DFT results

Nb-Al compound NbAl (space group No. 129)
functional: PBEsol+DMFT
largest lasting moment of a d shell in the paramagnet: 0.110 μB
largest instantaneous moment of a d shell: 1.745 μB
mass enhancement of the quasiparticles: 1.083

YFeC (yttrium iron carbide) (space group No. 131), La_Y center, 1 in every 8 substituted
functional: PBEsol+DMFT
largest lasting moment of a d shell in the paramagnet: 1.430 μB
largest instantaneous moment of a d shell: 2.109 μB

Li-Ta-Co-Al compound LiTaCoAl (space group No. 216), Al_Ta^{0} center, supercell of 32 atoms
functional: PBEsol+DMFT
largest lasting moment of a d shell in the paramagnet: 0.113 μB
largest instantaneous moment of a d shell: 1.318 μB

Sr3MnN3 (space group Cmcm)
functional: PBEsol+DMFT
largest lasting moment of a d shell in the paramagnet: 2.047 μB
largest instantaneous moment of a d shell: 2.490 μB

Y-Co-Al compound Y2CoAl (space group No. 123), Hg_Al center, 1 in every 8 substituted
functional: PBEsol+DMFT
largest lasting moment of a d shell in the paramagnet: 0.635 μB
largest instantaneous moment of a d shell: 1.538 μB

Ti-Nb compound TiNb (space group No. 221)
functional: PBEsol+DMFT
largest lasting moment of a d shell in the paramagnet: 0.278 μB
largest instantaneous moment of a d shell: 1.793 μB
mass enhancement of the quasiparticles: 1.204

MnS2 (manganese sulfide) (space group No. 6)
functional: PBEsol+DMFT
largest lasting moment of a d shell in the paramagnet: 2.704 μB
largest instantaneous moment of a d shell: 3.033 μB

FePt3Ni3 (space group R3m)
functional: PBEsol+DMFT
largest lasting moment of a d shell in the paramagnet: 2.645 μB
largest instantaneous moment of a d shell: 2.858 μB

Co4Ni3 (space group Immm), (110) surface, 4.0 Å film
functional: PBEsol+DMFT
largest lasting moment of a d shell in the paramagnet: 1.234 μB
largest instantaneous moment of a d shell: 1.744 μB
mass enhancement of the quasiparticles: 2.954

MgAg2TiSe4 (magnesium silver titanium selenide) (space group No. 82)
functional: PBEsol+DMFT
largest lasting moment of a d shell in the paramagnet: 0.000 μB
largest instantaneous moment of a d shell: 1.450 μB

Ir-Rh compound IrRh3 (space group No. 221)
functional: PBEsol+DMFT
largest lasting moment of a d shell in the paramagnet: 0.101 μB
largest instantaneous moment of a d shell: 1.308 μB
mass enhancement of the quasiparticles: 1.148

PdSbF6(001) (space group No. 225), 8.3 Å slab
functional: PBEsol+DMFT
largest lasting moment of a d shell in the paramagnet: 0.974 μB
largest instantaneous moment of a d shell: 1.015 μB